## interstitial H defect in the near-interface region of an Al2O3/4H-SiC(0001) stack, 2.5 Å into the 4H-SiC from interface 2, the C face, (000-1), of 4H-SiC against Al2O3, bonded to 1 C + 1 Si at charge +1, bonded to 1 C at charge -1
HSE06 results
remark: one site in one model; a metastable level; this method missed its lab check; includes rebonding
vertical level above valence band of 4H-SiC (charge +1 to 0): 3.01 eV
relaxation energy after the vertical transition (charge +1 to 0): 1.01 eV
vertical level above valence band of 4H-SiC (charge 0 to +1): 0.78 eV
relaxation energy after the vertical transition (charge 0 to +1): 1.22 eV
mass-weighted displacement ΔQ between the charge states (+1/0): 2.9 amu^½ Å

## amorphous 10:1:1 indium-gallium-zinc oxide, In atom (bonded to 6 O at 2.10 to 2.41 Å), no defects, quench #5
HSE06 on r2SCAN geometries results
remark: such values missed their lab check, which had only other elements; a learned potential made the glass
quadrupole coupling C_Q of ¹¹⁵In: 239 MHz